First-principles data

## AlN, slab model of the (110) surface, about 11 Å thick, with Ga for the outermost Al
r2SCAN results
electron affinity: 3.30 eV

## 1T-PtSe$_{2}$, 2D sheet, 1 layer
LDA results
electron affinity: 4.54 eV

## HfSSe (P-3m1, trigonal), 2D sheet, 4 layers
LDA results
electron affinity: 5.45 eV

## CeO$_{2}$ (I4$_{1}$/amd, tetragonal), (1 0 0) surface plane, 8.5 Å film
LDA results
electron affinity: 3.79 eV
observed: CeO2 (Fm-3m): electron affinity 4 eV (from conduction band minimum versus vacuum)

## ZnTe (F-43m), (110) surface, 6.6 Å film
LDA results
electron affinity: 3.67 eV
observed: ZnTe (zincblende, F-43m): electron affinity 3.53 eV

## ordered Sr$_{0.5}$Ca$_{0.5}$TiO$_{3}$ (I-42m, tetragonal), (1 0 0) surface plane, 10.9 Å film
PBE results
electron affinity: 3.57 eV

## InAlCTe (R3m, rhombohedral), (11-20) surface plane, 5.8 Å film
LDA results
electron affinity: 4.41 eV

## CdI2-type PtO$_{2}$, 2D sheet, 4 layers
LDA results
electron affinity: 5.65 eV

## ordered Sn$_{0.5}$Ge$_{0.5}$N (Ima2, orthorhombic), (0 1 0) surface plane, 11.7 Å film
HSE06@PBE results
electron affinity: 3.55 eV

## cubic Ba$_{2}$YTaO$_{6}$, (1 1 0) surface plane, 11.9 Å film
PBE results
electron affinity: 2.85 eV

## ordered InTe$_{0.5}$Se$_{0.5}$ (R3m, rhombohedral), 2D sheet, 1 layer
LDA results
remark: doubtful
electron affinity: 4.35 eV

## ordered In$_{0.5}$Ga$_{0.5}$Se (P3m1, trigonal), 2D sheet, 1 layer
PBE+D3(BJ) results
remark: doubtful
electron affinity: 4.21 eV

## TiGeO$_{4}$ (Cmmm, orthorhombic), (0 1 0) surface plane, 9.8 Å film
vdW-DF2 results
electron affinity: 7.11 eV

## Mo$_{3}$S$_{4}$Se$_{2}$, point defect I$_\text{S}$ (site 3 of 4) in a sheet, 1 in 12
PBE results
remark: doubtful
electron affinity: 3.83 eV

## HfZrSe4 (C2/m), sheet, 1 layer
optB88-vdW results
electron affinity: 5.31 eV

## ordered AlP$_{0.5}$As$_{0.5}$ (Pmn2$_{1}$, orthorhombic), (1 1 0) surface plane, 3.4 Å film
HSE06@PBE results
electron affinity: 2.75 eV

## ordered Ge$_{2}$PBr$_{0.5}$Cl$_{0.5}$, 2D sheet
PBE results
remark: doubtful
electron affinity: 4.18 eV

## Bi2SSe2 (R-3m), sheet, 3 layers
PBE+D3(BJ) results
electron affinity: 5.10 eV

## GeSiN$_{2}$O (P2$_{1}$, monoclinic), (0 0 1) surface plane, 19.3 Å film
revPBE results
electron affinity: 3.32 eV

## ordered Cd$_{0.5}$Zn$_{0.5}$Se (P3m1, trigonal), (11-20) surface plane, 6.1 Å film
PBE results
electron affinity: 3.55 eV

## wurtzite InAs, (10-10) surface plane, 18.7 Å film
PBEsol results
electron affinity: 4.55 eV
observed: InAs (cubic, F-43m): electron affinity 4.9 eV

## ordered Mg$_{0.25}$Cd$_{0.75}$O (Amm2, orthorhombic), (0 1 0) surface plane, 8.6 Å film
r2SCAN results
electron affinity: 4.37 eV

## α-quartz SiO2 (P3221), (0001) surface, 16.4 Å film
PBEsol results
electron affinity: 4.59 eV
observed: SiO2 (amorphous): electron affinity 0.9 eV (300 K, approximate)

## HgZnS2 (P3m1), (11-20) surface, 5.9 Å film
HSE06@PBE results
electron affinity: 3.85 eV

## Mg$_{2}$H$_{2}$O$_{3}$ (P-3m1, trigonal), 2D sheet, 2 layers
PBE0@PBE results
electron affinity: 0.53 eV

## HgZnSSe (P3m1), (11-20) surface, 10.1 Å film
r²SCAN+D4 results
electron affinity: 4.33 eV

## InGaAlAs$_{3}$, slab model of the (010) surface, about 10 Å thick ({100} on the underlying tetragonal axes), with P for the outermost As
HSE06@PBE results
electron affinity: 4.03 eV

## Ge, (1 1 0) surface plane, 16.1 Å film, hydrogen-capped
BLYP results
electron affinity: 3.65 eV

## NaCrSSe (R3m, rhombohedral), (11-20) surface plane, 7.4 Å film
PBE results
electron affinity: 4.03 eV

## CsCl-type CsI, (1 1 0) surface plane, 16.5 Å film
PBEsol results
electron affinity: 1.70 eV
observed: CsI (Pm-3m): electron affinity 0.1 eV

## LiBO2 (I-42d), (110) surface, 6.0 Å film
PW91 results
electron affinity: 1.17 eV

## ordered Sn$_{0.5}$Si$_{0.5}$O$_{2}$ (Cmmm, orthorhombic), (0 1 0) surface plane, 9.7 Å film
PBEsol results
electron affinity: 5.66 eV